Simulation summary

Within r2SCAN+rVV10, C18H12Br5Fe2N6S6 in R3, No. 146 is found to have a compression modulus of 14 GPa. La2YScSb4 in P2/m was studied in r2SCAN+rVV10, where its compression modulus equals 62 GPa. Sc2NiPdGa4 in Amm2 was studied in r²SCAN, where its compression modulus equals 118 GPa. Within r²SCAN, La2Pt6SnB in R-3m, No. 166 is found to have a compression modulus of 137 GPa.